formula, symmetry, system, method, remark, formation enthalpy [eV]
La2Pt5Zn5, Pmmm, "neutral La vacancy (next to 10 Pt and 8 Zn), 24-atom cell, from the pure elements", AM05, doubtful: it includes the strain energy of another functional's geometry, 5.54
FrRbMnF6, F-43m, "neutral Fr vacancy, 36-atom cell, from the pure elements", r²SCAN+rVV10, doubtful: it includes the strain energy of another functional's geometry, 7.34
TiV2NiSi2, R-3m, "v_Ti^0, 24-atom cell, from the pure elements", DFT-PBEsol, -, 3.93
Sn3Te4, R-3m, "Ne_i^0, 28-atom cell, Sn-rich", r²SCAN+rVV10, -, 0.56
TiMo8, I4/mmm, "V_Mo^0 (next to 6 Mo and 2 Ti), 27-atom cell, Ti-rich", DFT-HSE06, doubtful: it includes the strain energy of another functional's geometry, 4.11
IGZO (InGaZnO4), R3m, "S_i^0, 28-atom cell, from the pure elements", MACE-MPA-0 (machine-learned potential), -, 3.48
Ca2Cu3ZnGe4, P-4m2, "V_Cu^0 (4-fold site), 30-atom cell, from the pure elements", PET-OMat-S (machine-learned potential), -, 1.00
Pd3Sb2S2, I213, "neutral S vacancy, 28-atom cell, from the pure elements", DFT-HSE06, doubtful: it includes the strain energy of another functional's geometry, 1.03
Hf5Zn3, P4/mmm, "neutral Hf vacancy (14-fold site), 32-atom cell, Hf-rich", DFT-r2SCAN, -, 1.98
Pb2CdTe3, Immm, "V_Cd^0, 30-atom cell, from the pure elements", DFT-HSE06, doubtful: it includes the strain energy of another functional's geometry, 1.96
IrCo4, I4/mmm, "H_i^0, 25-atom cell, Co-rich", optPBE-vdW, doubtful: it includes the strain energy of another functional's geometry, 0.48
Pb4Cd3SnSe8, Pm, "V_Cd^0 (site 1 of 3), 32-atom cell, from the pure elements", DFT-HSE06, -, 1.25
Hf2Pd9Bi, P4/mmm, "neutral Bi-on-Pd antisite (site 1 of 4), 24-atom cell, from the pure elements", TM, doubtful: it includes the strain energy of another functional's geometry, 2.25
Co3Ni3Si4, Pmm2, "V_Ni^0 (next to 2 Co, 3 Ni and 6 Si), 30-atom cell, from the pure elements", GAM, doubtful: it includes the strain energy of another functional's geometry, 2.52
GaAl3P2As2, P3m1, "neutral Al-on-P antisite (next to 4 Al), 32-atom cell, from the pure elements", r²SCAN+D4, doubtful, 4.42
ordered Ga0.125Al0.875P, P-42m, "V_Al^0 (site 2 of 4), 64-atom cell, from the pure elements", r²SCAN+D4, -, 5.49
Ti2InS, R3m, "V_In^0, 28-atom cell, from the pure elements", DFT (LDA), doubtful: it includes the strain energy of another functional's geometry, 2.79
Ni6In2C, Fm-3m, "neutral C vacancy, 36-atom cell, from the pure elements", DFT-PBEsol, -, 0.52
BaAgSi, Immm, "V_Ba^0, 24-atom cell, from the pure elements", DFT-PBEsol, -, 3.17
V2Pt9Zn, P4/mmm, "v_Zn^0, 48-atom cell, from the pure elements", DFT-PBEsol, -, 2.04
SrPtO3, Cmcm, "V_O^0 (4-fold site), 30-atom cell, from the pure elements", LAK, doubtful: it includes the strain energy of another functional's geometry, 2.71
Li4ZnN2, R-3m, "O_i^0, 28-atom cell, from the pure elements", SCAN, doubtful: it includes the strain energy of another functional's geometry, -0.86
Co3Te4, R-3m, "V_Te^0 (site 2 of 2), 28-atom cell, Co-rich", rVV10, -, 1.56
Cd5ZnSe5Te, Pmm2, "neutral Cd vacancy (site 3 of 5), 24-atom cell, from the pure elements", rSCAN, doubtful: it includes the strain energy of another functional's geometry, 2.76
In6GaN7, Imm2, "neutral O interstitial, 28-atom cell, from the pure elements", SevenNet-0 (machine-learned potential), -, 0.16
TiTaNbC3, P3m1, "V_C^0 (site 3 of 6), 48-atom cell, from the pure elements", SevenNet-l3i5 (machine-learned potential), -, 0.32
InGaPAs, P2, "neutral P vacancy (site 1 of 2), 24-atom cell, from the pure elements", MS1, doubtful: it includes the strain energy of another functional's geometry, 2.52
Y3Ni8Ag, Cm, "neutral Ni vacancy (site 3 of 4), 36-atom cell, from the pure elements", PET-OMat-S (machine-learned potential), -, 1.68
Co2PtPdSi2, P4mm, "V_Si^0 (next to 4 Co, 1 Pd and 4 Pt), 24-atom cell, from the pure elements", optPBE-vdW, -, 2.76
CaLaPt4Sn2, P-6m2, "V_La^0, 32-atom cell, from the pure elements", DFT-HSE06, doubtful: it includes the strain energy of another functional's geometry, 4.55
TaNb4VN6, R3, "neutral Ta vacancy, 48-atom cell, from the pure elements", DFT-HSE06, doubtful: it includes the strain energy of another functional's geometry, 3.32
Sc4GaTe2Se, P2/m, "V_Te^0 (site 1 of 2), 32-atom cell, from the pure elements", DFT-HSE06, doubtful: it includes the strain energy of another functional's geometry, 3.80